Computed values

Compound, System, Method, Remark, Molecular adsorption energy (negative if bound) [eV]
amorphous SiO2 film surface with an areal OH density of 4.1/nm², "bis(ethylcyclopentadienyl)ruthenium adsorbed on a full inhibitor layer of 2,2,6,6-tetramethyl-3,5-heptanedione (enol) (bound by Hthd + OH* → C11H19O2* + H2O; 1.4 per nm²), A = 1.45 nm² per cell", rev-vdW-DF2//r2SCAN+rVV10, not checked against measurements; one patch of a glass that a learned potential made; the reference layer relaxed to a lower form; the slab has a lower form, -0.75
bare (0001) face of ruthenium, "MoCl5 adsorbed on a full inhibitor layer of ethanol (bound by EtOH → C2H5O* + ½ H2; 5.7 per nm²), A = 1.57 nm² per cell", r2SCAN+rVV10, "not checked against measurements; it binds more strongly between the inhibitors; the adsorbed precursor is ionized, so this holds only at about one per cell", -1.75
bare Cu(111), "tetrakis(dimethylamido)hafnium adsorbed on a full inhibitor layer of methanethiol (bound by MeSH → CH3S* + ½ H2; 6.1 per nm²), less one molecule per cell,, 1.48 nm² cell", r2SCAN+rVV10, "not checked against measurements; the inhibitors move aside, over an unknown barrier", -0.79
amorphous Al2O3 film surface with an areal OH density of 7.2/nm², "trimethylaluminium adsorbed, A = 1.11 nm² per cell", optB88-vdW//r2SCAN+rVV10, not checked against measurements; includes a surface proton's move; one patch of a glass that a learned potential made; the slab has a lower form, -1.78
"Cu2O(100) with a bridging OH density of 5.6 nm⁻², as a model of the native oxide on Cu", "H2 adsorbed on a full inhibitor layer of 3-hexyne (bound by hexyne + H* → C6H11*; 2.8 per nm²), A = 1.43 nm² per cell", HSE06-D3(BJ)//r2SCAN+rVV10, r2SCAN+rVV10 missed its lab check on layers' densities and losses, -0.05
"TiN(111), with a full layer of O in the places of the next N, and H on one O in three, carrying the product of O-H* + MoO2Cl2 → O-MoO2Cl* + HCl", "H2 adsorbed, 0.93 nm² cell", rev-vdW-DF2//r2SCAN+rVV10, not checked against measurements; includes a surface proton's move, 0.19
amorphous WO3 with 4.1 × 10¹⁴ OH/cm² (model of W native oxide), "bis(dimethylamino)dimethylsilane adsorbed, A = 1.46 nm² per cell", HSE06-D3(BJ)//r2SCAN+rVV10, not checked against measurements; one patch of a glass that a learned potential made, -0.99
hydroxylated monoclinic ZrO2(-111) facet bearing 4.5 bridging OH groups per square nanometer, "Mo(CO)6 adsorbed, A = 1.33 nm² per cell", r2SCAN+rVV10, not checked against measurements, -0.72
"NH2/NH-terminated amorphous Si3N4 (4.3 NH2/nm², 4.3 NH/nm²)", "bis(ethylcyclopentadienyl)ruthenium adsorbed on a full inhibitor layer of 2,2,6,6-tetramethyl-3,5-heptanedione (enol) (bound by Hthd + NH2* → C11H19O2* + NH3; 1.7 per nm²), A = 1.16 nm² per cell", r2SCAN+rVV10, not checked against measurements; one patch of a glass that a learned potential made; the slab has a lower form, -0.78
bare W(110), "(cyclopentadienyl)tris(dimethylamido)hafnium adsorbed on a full inhibitor layer of hexanethiol (bound by HexSH → C6H13S* + ½ H2; 6.1 per nm²), 1.48 nm² cell", r2SCAN+rVV10, not checked against measurements, -0.44
bare (0001) face of cobalt, "HfCl4 adsorbed on a full inhibitor layer of butanethiol (bound by BuSH → C4H9S* + ½ H2; 6.1 per nm²), less one molecule per cell,, A = 1.47 nm² per cell", r2SCAN+rVV10, not checked against measurements, -0.44
amorphous HfO2 film surface with an areal OH density of 6.7/nm², "HfI4 adsorbed on a full inhibitor layer of trimethoxy(propyl)silane (bound by Si(nPr)(OMe)3 + H* → SiC5H13O2* + CH4O; 2.5 per nm²), less one molecule per cell,, A = 1.19 nm² per cell", HSE06-D3(BJ)//r2SCAN+rVV10, not checked against measurements; includes a rearrangement of the surface; one patch of a glass that a learned potential made, -1.87